First-principles data

hybrid DFT (HSE06) gives MgSSeZn (P3m1, #156) a computed band gap of 3.09 eV. r2SCAN+rVV10 predicts that the (100) surface plane of ordered MgTe₀.₇₅Se₀.₂₅ (P-4m2, #115) has a semilocal electron affinity of 3.30 eV and a semilocal ionisation energy of 6.14 eV. DFT (r2SCAN) gives S₂SeY₄ (R-3m, #166) a computed band gap of 0.00 eV. DFT (r2SCAN) gives the (10-12) surface of Ho5Tl4 (P63/mcm) (remark: perhaps lowered by a distortion) a surface energy of 1.01 J/m². DFT (r2SCAN) predicts that fluorite-type rhodium dihydride has a net magnetic moment of 0.00 μB per atom. a learned potential, on slabs that it relaxed and DFT didn't predicts that Hf2Co3Ni4 (C2/m) has a mean surface energy of the equilibrium shape, from slabs that a learned potential relaxed and DFT didn't of 2.69 J/m², a share of the equilibrium shape on its main form of face, from slabs that a learned potential relaxed and DFT didn't of 11 %, a flatness of the equilibrium shape, from slabs that a learned potential relaxed and DFT didn't of 1.006, an elongation of the equilibrium shape, from slabs that a learned potential relaxed and DFT didn't of 1.01 and a sphericity of the equilibrium shape, from slabs that a learned potential relaxed and DFT didn't of 0.98. hybrid DFT (HSE06) predicts that Cd₈Cu₁₆Sn₇Te₃₂Ti (I-42m, #121) has a computed band gap of 0.85 eV. r2SCAN+rVV10 predicts that the (100) surface plane of La₄SnTe₃ (I4/mmm, #139) has a surface energy of 0.64 J/m². r2SCAN+U predicts that NiMnSc2O6 (P21/c) has a volume of 9.9 Å³ per atom. r2SCAN+rVV10 predicts that a neutral Te monovacancy in AgIn₂SbTe₂ (I-4m2, #119) has a change of the net moment by a vacancy of 0.00 μB. DFT (r2SCAN) gives the (111) surface of Ni2PtGa (P4/mmm) an adsorption energy of H by r2SCAN of -0.69 eV, an adsorption energy of CO by r2SCAN of -1.973 eV and an adsorption energy of H less that of CO by r2SCAN of 1.28 eV. r2SCAN+rVV10 predicts that BiInS2 (P21/m) has a density of 6.10 g/cm³, an energy above competing phases of 23 meV/atom and a cohesive energy of 3.39 eV/atom. DFT (r2SCAN) predicts that the (201) surface plane of AgAlSc₄Si₄ (P4/m, #83) has a work function of 4.04 eV. r2SCAN+U gives the (100) surface of LuY15Mo16O48 (Cm) a surface energy of 1.68 J/m². B3LYP gives O₃₂TiV₇Y₈ (I-4, #82) a computed band gap of 0.69 eV. r2SCAN+rVV10 predicts that the (10-14) surface plane of InNaS₂ (R-3m, #166) has a surface energy of 0.47 J/m².